Simulation summary

When antipolar ZrO2 (orthorhombic, Pbca, No. 61) with cation-site occupancies of 12.5% Gd and 6.25% Ge and a compensating O-site vacancy fraction of 3.12% (zero stress, one Zr26Gd4Ge2O62 special quasirandom structure (SQS)) is calculated with PBEsol (remark: not checked against measurements; the polar phase is strongly distorted), the E − E_Pca2_1 is 4.9 meV per formula unit.

When tetragonal (P42/nmc) HfO2 with Nb on 3.12% of the cation sites and N on 1.56% of the anion sites (stress-free, one quasi-random Hf31NbO63N cell) is calculated with LDA (remark: the same calculation in r2SCAN+rVV10 missed its lab check), the E − E_Pca2_1 is 65.1 meV per formula unit.